Calculated properties

formula; symmetry; system; method; remark; result
FePd3Pb; I4/mmm; -; r2SCAN; the magnetic order is undecided; magnetic moment 0.00 Bohr magnetons per atom
Mn4NiO5; I4/m, tetragonal; -; r2SCAN+U; -; formation energy from the elements -1.81 eV/atom
NiSnO3; R-3; -; r2SCAN+U+rVV10; -; "maximum atomic magnetic moment μ_max 1.71 μ_B; saturation magnetisation μ_0M_s 0.00 T; energy of the lowest non-ferromagnetic order relative to the ferromagnetic state -2 meV per magnetic atom"
HgBeTe2; I-42d; interstitial H; r2SCAN+rVV10, against HSE06's band edges; -; "donor depth below Ec 0.96 eV; acceptor CTL w.r.t. VBM 0.94 eV; trap depth of the deepest defect level, relative to the nearest band edge 0.94 eV; H⁺ interstitial formation energy at the valence band edge 1.12 eV"
indium arsenate (InAsO4); Pbcn, orthorhombic; (010) surface plane; band alignment in G0W0 (on r2SCAN's bands); -; "G0W0 ionization potential 10.18 eV; EA (G0W0, most stable surface) 5.98 eV"
InBiNa2Te4; R-3m, rhombohedral; -; r2SCAN+rVV10; -; cell volume per atom 30.9 Å³ per atom
Y2TeO6; P321, trigonal; -; r2SCAN; -; magnetic moment 0.00 Bohr magnetons per atom
YAgCs2Br4Cl2; I4/mmm, tetragonal; (114) surface plane; r2SCAN+rVV10; -; E_surf 0.32 J m-2